First-principles data

Task: estimate the HSE06+BSE result for tetragonal SrHfO3.
Answer: lowest direct exciton binding energy 0.626 eV and refractive index n at 589 nm with electron-hole interaction 2.050

Q: What does HSE06 give for TiCu5As in P4/mmm, #123 (remark: doubtful: it includes the strain energy of another functional's geometry)?
A: The ΔHf is 0.17 eV/atom.

Q: What does r²SCAN give for Co2Cu3Ni3 in Pm, #6?
A: The magnetic moment is 0.69 μB/atom.

Q: What does HSE06+D3(BJ) give for NbW3S7Te in P3m1, #156?
A: The calculated energy gap is 0.00 eV.

Task: estimate the mBEEF result for Ni4S in P-421c, #114 (remark: doubtful: it includes the strain energy of another functional's geometry).
Answer: ΔHf -0.04 eV/atom

Q: What does r²SCAN give for CsMg2Be2As3 in Pmmm, #47?
A: The ΔHf is -0.51 eV/atom.

Task: estimate the HSE06+D3 result for RuO4 in C2/c (+2% biaxial strain in the (001) plane).
Answer: calculated energy gap 3.90 eV

Task: estimate the r²SCAN result for Mg2Hg5Se2Te5 in R3m, #160.
Answer: D_calc 6.635 g/cm^3, avg. NN distance rNN 2.755 Å, unit-cell edge length a 4.549 Å, lattice parameter c 77.42 Å and average of the 4 shortest interatomic distances from the Hg site 2.805 Å

Task: estimate the r²SCAN result for Ir5Au in Cmmm, #65.
Answer: unit-cell edge length a 3.887 Å, b-axis length 11.78 Å, lattice parameter c 3.880 Å, D_calc 21.64 g/cm^3, avg. NN distance rNN 2.687 Å and shortest Au–neighbor distance in the first coordination shell 2.746 Å

Q: What does HSEsol give for Ir2CoPdSi2 in P3m1, #156 (-2% (0001) biaxial strain)?
A: The DOS within ~0.4 eV of EF is 0.283 states/eV per atom, the DOS spin polarization near EF is -12.83 % and the maximum local spin moment is 2.138 μB.

Q: What does PBEsol+SOC give for CrCu3 in I4/mmm, #139?
A: The calculated energy gap is 0.00 eV.

Task: estimate the PBEsol result for MoCr2C in Cmcm, #63.
Answer: volume per atom 10.3 Å^3/atom

Task: estimate the r²SCAN result for Ti3Co3RhAl in C2221, #20.
Answer: volume per atom 13.4 Å^3/atom

Q: What does HSE06 give for BaZrN2 in P4/nmm, #129 (under uniaxial strain of +3% in the [001] direction)?
A: The average lateral strain is -0.772 %.

Task: estimate the MACE-MPA-0 (machine-learned potential) result for Mn2RuGa in P4/mmm, #123 (external pressure of 8 GPa) (remark: doubtful: it relaxed to a cell whose proportions differ from the given one's by over 8%).
Answer: volume per atom 13.0 Å^3/atom

Task: estimate the PET-MAD-S 1.6 (machine-learned potential) result for Zr2WAl2 in P4/mbm, #127 (remark: without LO-TO splitting).
Answer: highest phonon wavenumber at q = 0 (without LO–TO splitting) 443 cm^-1

Task: estimate the PBEsol result for Pr2PdZnO6 in R-3, #148.
Answer: volume per atom 11.9 Å^3/atom

Task: estimate the HSEsol result for Mn3IrRhTe8 in Cm, #8 (external pressure of 4 GPa) (remark: doubtful: it relaxed to a cell whose proportions differ from the given one's by over 8%).
Answer: magnetic moment 0.87 μB/atom

Task: estimate the PBE result for Y2Fe17C3 in R-3m.
Answer: magnetic moment 1.56 μB/atom

Q: What does PET-OMat-S (machine-learned potential) give for Hf2OCl5 in I4/mmm, #139 (-1% (001) biaxial strain)?
A: The volume per atom is 27.3 Å^3/atom.

Task: estimate the PBEsol result for SrAuGe2 in Cmcm, #63 (+2% (001) biaxial strain).
Answer: DOS within ~0.2 eV of EF 0.360 states/eV per atom, ΔE vs. the undeformed cell 3.018 meV/atom and mean in-plane stress σ∥ (positive = tensile) 1.103 GPa

Q: What does r2SCAN+rVV10 give for CaH2S2 in P-3m1, #164 (in the SrH2S2 lattice)?
A: The K0 is 10 GPa.

Task: estimate the PET-MAD-S 1.6+D3(BJ) (machine-learned potential) result for C20H12As4S4 in C2/c, #15.
Answer: K0 10 GPa

Q: What does SevenNet-0 (machine-learned potential) give for CoNi7B4 in Amm2 (+1% uniaxial strain along [001])?
A: The volume per atom is 8.8 Å^3/atom.

Q: What does PBEsol give for V4CuNi3 in Fmm2, #42 (-1.5% (001) biaxial strain)?
A: The DOS within ~0.2 eV of EF is 1.080 states/eV per atom, the ΔE vs. the undeformed cell is 6.538 meV/atom and the mean in-plane stress σ∥ (positive = tensile) is -6.012 GPa.

Task: estimate the MACE-MPA-0 (machine-learned potential) result for Na2ZrSO6 in R-3, #148.
Answer: K0 160 GPa

Task: estimate the PBEsol result for ordered Hg0.75Mg0.25Te in R3m, #160.
Answer: isotropic shear modulus μ (Hill approximation) 13.07 GPa, VRH Young's modulus 35.38 GPa, elastic stiffness constant C11 62.85 GPa, elastic stiffness constant C12 32.45 GPa, elastic stiffness constant C13 26.95 GPa and elastic stiffness constant C33 63.54 GPa

Q: What does r²SCAN give for BeCd3S2Se2 in R3m, #160?
A: The isotropic shear modulus μ (Hill approximation) is 18.09 GPa, the VRH Young's modulus is 49.31 GPa, the elastic stiffness constant C11 is 81.61 GPa, the elastic stiffness constant C12 is 44.68 GPa and the elastic stiffness constant C13 is 43.90 GPa.

Task: estimate the r²SCAN result for TiCu3 in Fm-3m, #225.
Answer: DOS within ~0.2 eV of EF 0.718 states/eV per atom and mean Fermi speed 3.453 10⁵ m/s

Task: estimate the SG4 result for Ga4Al2As3Bi3 in P3m1, #156 (remark: without LO-TO splitting).
Answer: highest phonon wavenumber at q = 0 (without LO–TO splitting) 310 cm^-1

Q: What does PBEsol give for Ta3WO6 in R3, #146?
A: The unit-cell edge length a is 4.803 Å, the lattice parameter c is 16.75 Å, the D_calc is 12.25 g/cm^3 and the avg. NN distance rNN is 2.096 Å.

Task: estimate the PBEsol result for Li3N in Pm-3m, #221.
Answer: median optical excitation energy 3.360 eV